Calculated properties

ωB97X-D3(BJ) predicts that gaseous GeMe2I2 (name: diiododimethylgermane) has a Hirshfeld charge q(Ge) of 0.33 e, a net charge on each methyl ligand from Hirshfeld population analysis of -0.05 e and a Hirshfeld charge q(I) per atom of -0.12 e.
r²SCAN+rVV10 predicts that the reaction SnCl2(g) + H* → SnHCl2* (insertion in a surface bond) at a surface Si atom on H-covered Si(110) (1.25 nm² cell) (remark: not checked against measurements) has an E$_a$ (from the adsorbed state) of 1.65 eV, a transition-state energy relative to the separated reactants of 1.07 eV, a reverse barrier of 1.54 eV and an overall barrier height, max(E$_j$ − E$_i$) over all states i and later states j of 1.65 eV.
r²SCAN+rVV10 predicts that AlN (wurtzite), Zn content 8.33% and Hf content 8.33% of cation sites ((0001) film, +2% biaxial strain, one Al$_{40}$Zn$_4$Hf$_4$N$_{48}$ SQS) (remark: not checked against measurements) has a longitudinal wave velocity along the c axis at constant electric displacement of 8.62 km s⁻¹.
r²SCAN+rVV10//rev-vdW-DF2 predicts that CHOH on Cp-precovered Mo(110) (2.3 Cp/nm²) (A = 1.75 nm²) (remark: the same calculation in rev-vdW-DF2 missed its lab check on clean surfaces; an adsorbed state may be short-lived; the clean surface's cell may differ in width) has a coverage-induced change in adsorption energy from the clean surface (positive if weaker) of -0.03 eV.
LAK on r²SCAN geometries predicts that a Zn atom (bonded to 4 O; to 5 O without the defect; 2.30 Å from the defect) at interstitial H (charge -1; as a hydroxyl; nearest metals Zn at 2.3 Å, Zn at 2.4 Å, Zn at 2.5 Å, In at 2.5 Å and Zn at 2.7 Å) in amorphous mixed oxide of indium, gallium and zinc in the atomic proportions 2:1:3 (remark: such values missed their lab check; a learned potential made the glass; it may ionize in a larger cell; metals trap two of the electrons, and in HSE06 such forms are almost never as stable as charge +1; includes a lasting rearrangement of the glass) has a ⁶⁷Zn NMR quadrupolar coupling parameter C_Q of 14.1 MHz.
r²SCAN + a Boltzmann size-effect model gives Pt5AgSi (P4/mmm) ((111) top surface, current along [1-10], single crystal with fully diffuse surfaces) (remark: not checked against measurements; its bulk resistivity comes from a calculation that missed its lab check) a square-wire resistivity at 295 K and 5 nm linewidth of 26.1 μΩ cm, a square-wire resistivity at 295 K and 10 nm linewidth of 19.4 μΩ cm and a square-wire resistivity at 295 K and 20 nm linewidth of 15.9 μΩ cm.
PBE0-D3(BJ) gives the gas-phase reaction CoCp(CO)(PEt3) → CoCp(CO) + PEt3 a Co-P bond length to the leaving ligand in the reactant of 2.121 Å, a Σ(Wiberg-Mayer bond orders) to the leaving ligand of 0.64, a relaxed force constant (1/compliance constant) of the scissile bond of 205 N/m, a q$_{Bader}$(LG), reactant (LG = leaving group) of 0.26 e and a vertical electronic dissociation energy (unrelaxed fragments) of 176 kJ/mol.
r2SCAN predicts that the (V$_{\mathrm{Si}}$ + F$_{\mathrm{O}}$) complex in quartz (SiO$_2$) (P3$_2$21) (most stable configuration of each charge state) (remark: the supercell may bias an open shell's anisotropy; not checked against measurements) has a formation energy sensitivity to equibiaxial tensile strain in the (001) plane for the defect with charge 0, ∂E$_{form}$/∂ε of -56 meV/%, a strain derivative of the defect formation energy for uniaxial stress along [100] (tensile strain positive), charge state 0, minimum over defect orientations of -42 meV/% and a strain sensitivity of the defect formation energy under [100] uniaxial tensile stress, signed maximum over orientations (q = 0) of 4 meV/%.
r2SCAN predicts that Heusler Rh$_2$CuSn (Fm$\bar{3}$m) (r2SCAN-relaxed structure) has a ρ₀ × λ, isotropic constant electron mean free path of 13.5 ×10⁻¹⁶ Ω m².
r2SCAN gives amorphous indium gallium zinc oxide (In:Ga:Zn = 2:1:2 in atomic ratio) with interstitial oxygen (at a site where it rests at charge 0 as a peroxide ion, with O bonded to Ga at 1.93 Å, In at 2.32 Å, In at 2.50 Å, and O bonded to Ga at 1.99 Å, Zn at 2.05 Å) (remark: a learned potential made the glass; not checked against measurements, and a related check on crystals missed; a single hole may be bound too weakly; one site in one model; includes a lasting rearrangement of the glass) a charge-state transition level (0/-1) under the CBM of 0.40 eV, a charge-state transition level (-1/-2) under the CBM of 0.70 eV, a charge-state transition level (0/-1) referenced to the VBM of 0.76 eV and a charge-state transition level (-1/-2) referenced to the VBM of 0.46 eV.
ωB97M-V/SMD//B3LYP-D4 predicts that the third transition state in the aqueous cleavage of the Si-O bond of SiF3-OGe(OH)3 (a cluster model of SiGe's oxide) by water (3 further explicit waters, in pure water, associative path; at this point: H transfer) has a Wiberg bond index of the Si–O bond to the leaving group of 0.49, a charge of the central Si in Knizia's intrinsic atomic orbital scheme of 2.02 e and a leaving O atom charge (IAO) of -0.88 e.
r2SCAN predicts that Ru (P6$_3$/mmc) (compressive loading in the [0001] direction, uniaxial stress state) has a (V − V$_0$)/V$_0$ at 0.8% strain in compression of -0.4 %, a (V − V$_0$)/V$_0$ at 2% strain in compression of -1.0 %, a (V − V$_0$)/V$_0$ at 4% strain in compression of -1.9 %, a (V − V$_0$)/V$_0$ at 6% strain in compression of -2.6 %, a (V − V$_0$)/V$_0$ at 8% strain in compression of -2.9 % and a (V − V$_0$)/V$_0$ at 10% strain in compression of -3.0 %.
HSE06 on r²SCAN geometries predicts that an O atom (bonded to 1 In, 1 Ga and 1 Zn at 1.83 to 2.10 Å) in low-density a-InGaZnO$_4$ model with ρ = 4.75 g·cm⁻³ (no defects, quench #2) (remark: such values missed their lab check; a learned potential made the glass) has a ¹⁷O quadrupole coupling constant (C_Q) of 3.30 MHz.
r²SCAN on r²SCAN+rVV10 geometries gives the reaction Zn-O + H2O → Zn-OH + H-O of one molecule with one Zn-O bond in amorphous phase of Zn$_2$SiO$_4$ (one Zn–O bond (1.93 Å, chosen for a low saddle-point energy), Zn under attack 4-fold coordinated by O, leaving O shared by 1 Si and 2 Zn at 107° and 117° to the bond) (remark: the same calculation in r2SCAN+rVV10 missed its lab check on reaction energies; a learned potential made the glass; other bonds change too; the search is unsure in glasses with a metal; the attacked bond doesn't fully break) a reaction energy relative to the gas-phase molecule and the pristine glass (negative = exothermic) of -0.78 eV.
ωB97M-V/C-PCM//B3LYP-D4 predicts that aqueous Si–N hydrolysis of the Si(NHSiH$_3$)F$_2$-NHSiH$_3$ cluster model of SiN_x with water as the attacking species (pure water, 3 explicit water molecules added, via the associative pathway) (remark: this method missed its lab check; in ωB97M-V/SMD it lies below a neighboring minimum, so is no barrier from that side) has a relative Gibbs energy of TS2 (hydrogen transfer, 25 °C, separated reactants as zero) of 36.6 kJ/mol and a ΔG‡ for H transfer via TS3 measured from the separated reactants at 25 °C of 39.5 kJ/mol.
r2SCAN predicts that an interstitial O2 molecule in amorphous In-Ga-Zn oxide (In:Ga:Zn = 4:1:1) (charge -2, as a peroxide ion, with O bonded to Zn at 2.13 Å, In at 2.19 Å, and O bonded to In at 2.17 Å, In at 2.32 Å) (remark: a learned potential made the glass) has an interatomic distance in the O–O bond of 1.485 Å, a highest harmonic wavenumber of the defect with the host atoms frozen of 865 cm⁻¹ and an average Bader charge of those O atoms of -0.70 e.
r2SCAN predicts that crystalline silicon (Fd-3m) with 2.3×10²⁰ cm⁻³ of gallium impurities occupying 0.463% of the lattice sites (periodic dopants in charge state q = 0, undoped lattice parameters from r2SCAN) has an average relative change in lattice parameter for an unconstrained cell of 0.020 % and a fractional lattice constant change divided by dopant number density of 0.89 Å^3.
HSE06 predicts that In on Mg's site in MgAl2O4 spinel (Fd-3m) (remark: the host's gap may be too narrow; this method missed its lab check) has a charge-state transition level (+1/0) referenced to the VBM of 5.86 eV, a charge-state transition level (+1/0) under the CBM of 1.32 eV, a charge-state transition level (0/-1) referenced to the VBM of 6.45 eV and a charge-state transition level (0/-1) under the CBM of 0.74 eV.
optB88-vdW on rev-vdW-DF2 geometries gives an ordered monolayer of the carboxylic acid C13H10O2 (R-COOH → RCOO* + ½ H2, R = biphenyl-4-yl) on unmodified copper (111) (packing density 3.64 molecules/nm², 1 per supercell) (remark: not checked against measurements; noisy by about 0.05 eV) a work function of the bare surface of 5.08 eV.
rev-vdW-DF2 on r²SCAN+rVV10 geometries gives single Ta adatom on a free-standing pristine 1H-MoTe$_2$ monolayer (remark: the same calculation in r2SCAN+rVV10 missed its lab check; the top is a crossing of two electronic states) a transition-state energy for penetration relative to the free atom of -1.96 eV.
rev-vdW-DF2//r²SCAN+rVV10 predicts that the reaction MoCl5 → MoCl4* + Cl* at a full inhibitor layer of acetic acid (bound by AcOH + OH* → C2H3O2* + H2O; 5.7 per nm²), less one molecule per cell, on wurtzite CoO(0001) with 5.7 bridging OH per nm² (a model of cobalt's native oxide) (1.40 nm² cell) (remark: not checked against measurements; in the adsorbed product the ligand only bridges to the surface; its electronic state is in doubt; other bonds change too; this method nearly closes the oxide's gap) has an energy change of reaction from isolated reactants to adsorbed products of -2.77 eV.
r²SCAN + SOC predicts that Nb$_5$Pt$_3$O (P6$_3$/mcm) (r2SCAN-relaxed structure) has a ρλ along the a axis at constant λ of 33.2 ×10⁻¹⁶ Ω m², a resistivity–mean free path product for transport along c, constant-λ approximation of 13.0 ×10⁻¹⁶ Ω m² and a constant-mean-free-path ρλ (harmonic mean over the three principal axes) of 21.9 ×10⁻¹⁶ Ω m².
ωB97M-V/SMD//B3LYP-D4 predicts that the second transition state in the aqueous cleavage of the Si-C bond of Si(OH)3-CH2SiH3 (a cluster model of SiC or SiCO) by HF2⁻ (no further explicit waters, etchant at 1 mol/L, associative path; at this point: Si-C breaks and H transfer) has a Wiberg bond index of the Si–C bond to the leaving group of 0.18, a charge of the central Si in Knizia's intrinsic atomic orbital scheme of 1.95 e and a leaving C atom charge (IAO) of -1.22 e.
r2SCAN gives the (C$_{\mathrm{O}}$ + Al$_{\mathrm{In}}$) complex in bixbyite In$_2$O$_3$ (Ia$\bar{3}$) (charge +2, C1 symmetry, local vibrational mode: the 3rd highest of 7) (remark: its lab check passed, but had no case like this; the structure may be metastable in r2SCAN) a harmonic wavenumber ν̃ of 814 cm⁻¹ and a harmonic vibrational wavenumber after ¹²C → ¹³C isotopic substitution of the defect's C of 808 cm⁻¹.